Crystal & Symmetry & Case & Method & Computed bandgap [eV] & measured \\
\hline
theta-aluminum(III) oxide & - & at 10 GPa & mBJ & 6.84 & Al2O3 (θ, C2/m) at ambient pressure: band gap 7.4 eV \\
Sr$_{2}$ZrNbO$_{6}$ & P4/mmm & at 2 GPa & LAK & 0.00 & - \\